siloxane-bridged (0001) face of α-quartz SiO₂, starting bare, with an added HF loading of 7.0 per nm², recoil ejection of H2O from the surface, H₂O kicked as a whole along the outward surface normal, no covalent bonds to the surface, O 0.60 Å below the highest atom, 1.44 nm² cell, 0 K by r2SCAN => average intra-group O-H bond length before the kick 0.96 Å, O-H distance at its nearest contact with the surface (before the kick) 1.67 Å, net Bader (AIM) charge on the group in the pre-recoil state 0.04 e, Bader partial charge on the recoil oxygen atom before it is kicked -1.28 e